Computed values

1. Sc2MnGa3 (space group Fmmm): r2SCAN meta-GGA V_zz at the Mn nucleus 7.30 ×10²¹ V/m², electric field gradient asymmetry η at the manganese nucleus 0.03, Mn NQCC (absolute value) 58.2 MHz, maximum manganese nuclear quadrupole resonance (NQR) frequency 17.5 MHz